DFT results

Within HSE06, the aluminum-carbon pair (AlHf–CO) in ordered Hf$_{0.5}$Zr$_{0.5}$O$_{2}$ (#7) (an ordered alloy, in its lowest form at each charge) (remark: the supercell may bias an open shell's anisotropy; not checked against measurements) is found to have a minimum principal component of the elastic dipole tensor for q = 0 (positive = expansive) of 0.3 eV, a median of the three elastic dipole tensor eigenvalues for the defect with charge 0 (positive when the crystal tends to expand) of 6.4 eV and a highest principal component of the elastic dipole tensor, P$_{max}$ (charge state 0, positive for expansion of the host) of 12.2 eV.
F on O's site in amorphous InGaZnO4 (at an O site originally bonded to Zn at 1.97 Å, In at 2.06 Å, In at 2.20 Å, In at 2.21 Å) was studied in HSE06 (relaxed in HSE06) (remark: a learned potential made the glass; not checked against measurements; one site in one model), where its O vacancy filling energy relative to ½F$_{2}$ (q = 0 empty, q = +1 filled, E$_{F}$ at the CBM, negative if exothermic) equals -3.44 eV and its O vacancy filling energy relative to ½F$_{2}$ (q = +2 empty, q = +1 filled, E$_{F}$ at the CBM, negative if exothermic) equals -3.97 eV.
Within r2SCAN + spin-orbit coupling, Ga1 Pt1 Sc1 (#62) (r2SCAN structure, axes b < a < c) is found to have a ρλ along the a axis at constant λ of 10.1 ×10⁻¹⁶ Ω m², a product of bulk resistivity and electron mean free path for current along b, with constant mean free path of 14.6 ×10⁻¹⁶ Ω m², a product of bulk resistivity and electron mean free path for current along c, with constant mean free path of 27.4 ×10⁻¹⁶ Ω m² and a resistivity times electron mean free path (same λ for all states, from the directional mean of the conductivity) of 14.7 ×10⁻¹⁶ Ω m².
Within HSE06 on r2SCAN geometries, an H atom (neighbours Ga at 1.67 Å (which has 4 O), In at 2.04 Å (5 O); nearest O at 2.48 and 2.49 Å) at an O vacancy holding one H (charge 0; as H on metal; the missing O was bonded to 3 In and 1 Ga; nearest metals Ga at 1.8 Å, In at 2.2 Å, In at 2.4 Å, In at 2.8 Å and Ga at 3.0 Å) in amorphous indium gallium oxide with an atomic In:Ga ratio of 1:2 (remark: a learned potential made the glass; this form is never the stable one in HSE06) is found to have a s-orbital spin population in the atom's PAW sphere of 0.006 electrons.
Within LAK on r2SCAN geometries, an O atom (bonded to 3 In and 1 Zn; 3.39 Å from the defect) at an O vacancy (charge 0; the missing O was bonded to 3 In and 1 Zn; nearest metals In at 1.7 Å, In at 1.8 Å, In at 2.7 Å, Zn at 2.7 Å and In at 3.6 Å) in amorphous indium gallium zinc oxide with an atomic ratio of In:Ga:Zn = 5:1:3 (remark: such values missed their lab check; a learned potential made the glass; the sign means little, as η is near 1) is found to have a ¹⁷O quadrupolar coupling constant C_Q of 2.13 MHz.
bilayer 3R-MoS$_{2}$ with stacking sequence AbA-BcB from bottom to top (under a vertical pressure of 8 GPa, sites lettered from the bottom, anions in capitals) was studied in HSE06 on r2SCAN+rVV10 geometries (remark: not checked against measurements), where its calculated electronic band gap equals 1.07 eV.
gaseous Fe(CO) (name: carbonyliron) was studied in ωB97M-V//ωB97X-D3(BJ) (remark: spin-contaminated), where its Fe(4s) character of the attached electron's orbital at the anion's equilibrium geometry equals 60 %, its C(2s) character of the attached electron's orbital at the anion's equilibrium geometry equals 11 %, its Fe(3d) character of the attached electron's orbital at the anion's equilibrium geometry equals 4 %, its excess-electron orbital weight outside the occupied free-atom shells (relaxed anion) equals 25 % and its root-mean-square (RMS) radius of the orbital occupied by the extra electron in the geometry-optimized anion equals 2.1 Å.
An N atom (in C2H6N; bonded to 2 C, and to Ti of the surface) of the adsorbed product of the step SiMe3(NMe2) → SiMe3* + NMe2* on clean (110) face of TiO$_{2}$ in the rutile structure (coverage 0.87 per nm²) was studied in PBEsol ΔSCF on r2SCAN+rVV10 geometries (remark: its lab check passed, but had no case like this; the product may have lower forms), where its N 1s core ionization energy (relative to the vacuum level of the surface with no adsorbate, calibrated using one experimental peak) equals 403.60 eV.
Within r2SCAN+rVV10//rev-vdW-DF2, Al(acac)(CH3)2 adsorbed on Al-terminated RuAl(100) (acac: acetylacetonate) (remark: the same calculation in rev-vdW-DF2 missed its lab check on binding energies) is found to have a harmonic Gibbs free energy of adsorption at 10 Pa and 200 °C of -1.07 eV, a harmonic Gibbs free energy of adsorption at 10 Pa and 300 °C of -0.74 eV and a harmonic Gibbs free energy of adsorption at 10 Pa and 400 °C of -0.41 eV.
Within r2SCAN, a Ga atom (bonded to 4 O; 3.45 Å from the defect) at an O vacancy holding two H (charge +2; as one H on metal and a hydroxyl; the missing O was bonded to 1 In, 1 Ga and 2 Zn; nearest metals Ga at 1.7 Å, Zn at 2.1 Å, Zn at 2.3 Å, In at 2.8 Å and Ga at 3.5 Å) in amorphous In-Ga-Zn oxide (In:Ga:Zn = 1:3:2) (remark: not checked against measurements; a learned potential made the glass; without the cell's charged background, about 0.2 eV higher per unit of positive charge; with the core hole its sign may differ) is found to have a ΔE$_{B}$(Ga 1s, initial state) with respect to the pristine-film Ga average of -0.04 eV and an initial-state ΔBE(Ga 1s) vs. the same atom without the defect of -0.03 eV.
Within PBEsol, Al-substituted rutile TiO$_{2}$ (24-f.u. supercell, 2 Al_Ti, 1 oxygen vacancy) (lowest arrangement found, stress-free, space group Cm, the ideal rutile cell's axes a ≤ b) (remark: not checked against measurements; functionals disagree on whether it's polar; the cell is polar, so this may be a frozen ferroelectric's response; undoped rutile TiO2 comes out much too soft; includes local shifts around the defects) is found to have an ionic polarization P$_{ion}$ (nominal charges) of 3.0 μC cm⁻².
H$_{2}$ adsorbed on HfN(100) exposing both Hf and N atoms was studied in rev-vdW-DF2 (remark: the program warned about an electronic state), where its adsorption zero-point energy difference, adsorbed minus free state equals 0.09 eV, its sum of net atomic Bader charges over the adsorbate equals -0.04 e, its Δφ on adsorption at 1.03 nm² per adsorbate equals -0.13 eV and its highest harmonic vibrational frequency of the adsorbate equals 3912 cm⁻¹.
Within r2SCAN+rVV10, HBr/In$_{2}$O$_{3}$(111) (bixbyite phase, coverage 0.6 nm⁻², clean starting surface) (1.78 nm² cell) is found to have a vacuum potential energy step change from the unmodified surface, relative to the deep-slab potential of -0.03 eV.
gaseous Rh(thd)⁺ (doublet, cation of: (2,2,6,6-tetramethyl-3,5-heptanedionato)rhodium) was studied in ωB97X-D3(BJ), where its vibrational zero-point energy equals 7.760 eV.
Within harmonic transition-state theory on RPBE//rev-vdW-DF2, the *NH$_{3}$ + *O → *NH$_{2}$ + *OH step over N-terminated ε-phase TaN(10$\bar{1}$1) is found to have a log10 of the forward reaction rate per site in s⁻¹ at unit coverages and 200 °C of 3.0, a log10 of the forward reaction rate per site in s⁻¹ at unit coverages and 300 °C of 4.6, a log10 of the forward reaction rate per site in s⁻¹ at unit coverages and 400 °C of 5.7 and a log₁₀(k_−1/s⁻¹), reverse step, per site with θ = 1 for each reacting adsorbate, T = 300 °C of 5.6.
Within r2SCAN, 4H-SiC (P63mc) with As on 1.56% of the C sites (7.6×10²⁰ cm⁻³) (periodic array of neutral dopants, site beside 4 Si (hexagonal), at the undoped r2SCAN lattice, site symmetry 3m, no spin-orbit coupling) (remark: the same calculation in HSE06 missed its lab check; another form is close in energy, and other methods may prefer it) is found to have a m*$_{e}$,opt of 0.421 mₑ and an unscreened plasma frequency of 1.57 eV.
Within LAK on r2SCAN geometries, a Ga atom (neighbours O at 1.83, 1.85 and 1.89 Å; H at 2.00 Å; nearest metal Ga at 3.06 Å; 1.64 Å from the defect) at an O vacancy holding one H (charge 0; as H on metal; the missing O was bonded to 3 Ga; nearest metals Ga at 1.6 Å, Ga at 2.1 Å, Ga at 2.1 Å, Zn at 3.4 Å and Ga at 3.5 Å) in amorphous Ga-Zn oxide (Ga:Zn = 2:1) (remark: a learned potential made the glass; this form is never the stable one in HSE06) is found to have a s-orbital spin population in the atom's PAW sphere of 0.054 electrons, an atomic p spin population (PAW sphere) of 0.058 electrons and a d-orbital spin population in the atom's PAW sphere of 0.008 electrons.
Within rev-vdW-DF2, SiCl$_{3}$OC(CH$_{3}$)(CHC(CH$_{3}$)(O)) surface species on Si-terminated CoSi$_{2}$(111) (remark: a lower, chelated state may have been missed) is found to have a length of the longest Si-Cl bond within the adsorbed species of 2.05 Å.
Within RPBE-D3//r2SCAN+rVV10, EtOH adsorbed on amorphous SiO2 with 2.1 OSiMe3 and 2.1 OH per nm² (coverage 0.69 per nm², intact) (remark: not checked against measurements; distant slab atoms move, so it may depend on the cell's size; one small patch, and a learned potential made the glass; the surface is metastable, as it has a lower form) is found to have an adsorption energy E$_{ads}$ (negative = exothermic) of -0.70 eV.
Within PBEsol (partly with r2SCAN force constants) + T-matrix and Boltzmann transport, titanium on the gallium site (TiGa) in Ga1 N1 (charge +1, no free-carrier scattering, 1e20 defects/cm³, averaged over directions) (remark: the same calculation in r2SCAN missed its lab check on dopants that give free carriers; the defect's scattering is probably a little low; from a small supercell, whose images affect the defect strongly) is found to have a relative lowering of the 300 K lattice thermal conductivity of 25 % and an additional thermal resistivity at 300 K of 1.5 m K/kW.
An unsupported (111) film with a thickness of 1.11 nm, made of Ir (#225) (5 atomic layers, with 7.8 O atoms/nm² adsorbed in an ordered layer on the top face) was studied in PBEsol on rescaled r2SCAN geometries, where its electronic density of states D(E$_{F}$) per atom of the conducting material equals 1.14 states/(eV atom).
A Si atom (in Cl5Si2; bonded to 3 Cl and Si) of the adsorbed product of the step O-H* + Si2Cl6 → O-Si(SiCl3)Cl2* + HCl (SiCl3 = trichlorosilyl) on hydroxylated m-HfO$_{2}$($\bar{1}$11) with terminal and bridging OH coverages of 2.3 and 2.3 nm⁻² (coverage 0.76 per nm²) was studied in HSE06 ΔSCF on r2SCAN+rVV10 geometries (remark: not checked against measurements; the product may have lower forms), where its Si 2p3/2 binding energy shift relative to Si bonded to 3 Cl and Si in gas-phase Si$_{2}$Cl$_{6}$ equals -2.40 eV.
The reaction HfCl4 → HfCl3* + Cl* at a full inhibitor layer of pivalic acid (bound by tBuCOOH → C5H9O2* + ½ H2; 3.4 per nm²), less one molecule per cell, on bare Cu(111) (1.48 nm² cell, gas at 10 Pa) was studied in transition-state theory on r2SCAN+rVV10 (remark: not checked against measurements; the inhibitors move aside, over an unknown barrier; with estimated vibrations), where its Arrhenius E$_{a}$ of the reaction from the adsorbed state at 250 °C equals 0.44 eV, its log10 A (s⁻¹), reaction from the adsorbed state, 250 °C equals 13.1, its decadic logarithm of the rate coefficient in s⁻¹ for reaction out of the adsorbed state at 250 °C equals 8.9, its log10 of the backward rate constant (s⁻¹) at 250 °C equals 8.7 and its log10 of the site-normalized forward reaction rate in s⁻¹ at 250 °C, treating the reaction as irreversible equals 4.1.
anion-doped polar o-ZrO$_{2}$ with 6.25% of the anion sites occupied by N and 3.12% of the O sites vacant as charge compensation (stress-free, Zr32O58N4 cell, single domain, axis 1 the long one and 3 along the polarization as counted from fluorite) was studied in r2SCAN+rVV10 (remark: not checked against measurements; the polar phase is strongly distorted; a more distorted form of the stress-free polar phase is lower), where its piezoelectric charge constant d33 equals -0.1 pm/V, its piezoelectric charge constant d31 equals -0.4 pm/V, its piezoelectric charge constant d32 equals -2.0 pm/V, its piezoelectric charge constant d15 equals 1.4 pm/V, its piezoelectric charge constant d24 equals 13.9 pm/V and its effective d33,f of a film clamped by its substrate, along c equals -0.94 pm/V.
the reaction SiCl3CH3* → SiCl2CH3* + Cl* on Si-terminated HfSi(210) (axes b < c < a) was studied in optB88-vdW//rev-vdW-DF2 (remark: the same calculation in rev-vdW-DF2 missed its lab check), where its activation energy from the adsorbed reactant equals 0.33 eV and its saddle-point energy with respect to the gaseous reactant equals -0.47 eV.
one Ni atom on free-standing monolayer 1T-PtS2 with one S vacancy in the upper face was studied in RPBE on r2SCAN+rVV10 geometries (remark: not checked against measurements; assumes that the spin changes freely), where its through-layer migration barrier for an atom landing on the upper face, relative to its landing site equals 2.38 eV and its out-of-plane diffusion barrier across the sheet from the bottom side, from the landing site equals 1.47 eV.
Within r2SCAN+rVV10, an O atom (in C5O5W; bonded to C, and to 2 Mo of the surface) of the adsorbed product of the step W(CO)6 → W(CO)5* + CO* on bare Mo(110) (coverage 0.89 per nm²) (remark: the product may have lower forms) is found to have an internuclear distance of the oxygen-carbon bond of 1.36 Å, a length of the shortest bond from oxygen to surface molybdenum of 2.12 Å, a longest O–Mo bond length to the surface of 2.28 Å and a vertical distance above the highest heavy atom of the adsorbate-free surface of 1.8 Å.
the gas-phase reaction Te(OMe)2 + H2O → Te(OH)(OMe) + MeOH was studied in ωB97M(2)//PBE0-D3(BJ) (remark: not checked against measurements; the barrier from the reactants' complex may be much higher), where its enthalpy of activation at 298 K (one step, relative to separated reactants) equals 53.0 kJ mol⁻¹.
the elementary step CH$_{3}$CH$_{2}$OH* + * → CH$_{2}$CH$_{2}$OH* + H* on W(110) was studied in rev-vdW-DF2 (remark: not checked against measurements), where its reaction energy for separately adsorbed reactants and products equals -0.59 eV.
Within ωB97M-V//PBE0-D3(BJ), gaseous CoCl2(C2H4) is found to have an energy of the BS doublet above the quartet of 71.7 kJ mol⁻¹.
Within HSE06, the tin-carbon pair (Sn$_{\mathrm{Si}}$–C$_{\mathrm{i}}$) in Si (charge +1, spin 1/2, about Cs symmetry, nucleus: Si with 1 C at 1.78 Å and 3 Si at 2.31 to 2.65 Å, 1.78 Å from the atom with the most spin) (remark: sensitive to the k-mesh) is found to have an integrated spin magnetization in the atom's Voronoi volume of 0.009 electrons, a s-orbital spin population in the atom's PAW sphere of -0.004 electrons, a PAW-sphere p spin population of the atom of -0.011 electrons and a d-orbital spin population in the atom's PAW sphere of 0.015 electrons.
A Zn atom (bonded to 4 O; 3.05 Å from the defect) at interstitial H (charge -1; as H on metal; nearest metals Zn at 1.7 Å, In at 2.0 Å, Ga at 2.5 Å, Zn at 3.0 Å and In at 3.1 Å) in amorphous indium gallium zinc oxide with an atomic ratio of In:Ga:Zn = 4:2:3 was studied in r2SCAN (remark: not checked against measurements; a learned potential made the glass; usually not the lowest form at this charge; includes a lasting rearrangement of the glass; without the cell's charged background, about 0.2 eV higher per unit of positive charge; with the core hole its sign may differ), where its ΔE$_{B}$(Zn 1s, initial state) with respect to the pristine-film Zn average equals 0.12 eV and its initial-state ΔBE(Zn 1s) vs. the same atom without the defect equals 0.18 eV.